DFT results

rhombohedral HfCd2GeO6 (R3); PBE; volume: 12.7 A^3/atom
GeSiO4 (C2); PBEsol; volume: 15.8 A^3/atom
cubic NiFe7 (Im-3m), -0.8% (111) biaxial strain; PBE; volume: 11.6 A^3/atom
tetragonal AlScLa2O6 (P4/mmm); SevenNet-l3i5 (machine-learned potential); volume: 12.3 A^3/atom